DFT results

Task: estimate the PET-OMat-S (machine-learned potential) result for neutral Y_Pt in Ni3Pt2Y (space group No. 191) (supercell size: 36 atoms, reference: pure elements).
Answer: E_form 0.7 eV

Task: estimate the r2SCAN meta-GGA result for neutral Pd_Cu (site 3 of 4) in Au2Cu4PdSn5 (space group No. 156) (supercell size: 36 atoms, reference: pure elements).
Answer: E_form -0.4 eV

Q: What does PET-OMAD-S (machine-learned potential) give for neutral Cu_i in Pt2S3Se (space group No. 156) (supercell size: 36 atoms, reference: pure elements) (remark: doubtful: it includes the strain energy of another functional's geometry)?
A: The E_form is 0.7 eV.

Q: What does r2SCAN meta-GGA give for a neutral In vacancy (site 6 of 6) in In3AlN4 (space group Pm) (32-atom cell, from the pure elements)?
A: The E_form is 6.2 eV.

Task: estimate the PET-OMat-S (machine-learned potential) result for neutral N_i in Au9Mg2Mn (space group No. 123) (supercell size: 24 atoms, reference: pure elements).
Answer: E_form 2.4 eV

Task: estimate the DFT (PBEsol) result for a neutral C interstitial in Sc4Ni5Zn (space group P4/mmm) (40-atom cell, from the pure elements) (remark: doubtful).
Answer: E_form -0.2 eV

Q: What does r2SCAN+SOC give for neutral Vac_Cu (site 4 of 5) in Cu5Pt (space group No. 8) (36-atom host supercell, Cu-rich regime) (remark: doubtful: it includes the strain energy of another functional's geometry)?
A: The E_form is 1.2 eV.

Q: What does vdW-DF-cx give for neutral Ga_i in AlGa8Pd6 (space group No. 148) (supercell size: 30 atoms, reference: pure elements) (remark: doubtful: it includes the strain energy of another functional's geometry)?
A: The E_form is 0.9 eV.